DFT results

* Sn4S5Se3 (#160): DFT-PBE E_f -0.36 eV/atom